DFT results

| formula | space group | functional | calculated smallest direct band-gap energy E$_{g}$,dir [eV] | calculated SOC-corrected band gap [eV] | calculated lowest direct energy gap with spin–orbit effects [eV] |
|---|---|---|---|---|---|
| CaAsO$_{2}$I | P2$_{1}$/m, #11 | HSE06 hybrid DFT | 4.35 | 3.56 | 4.22 |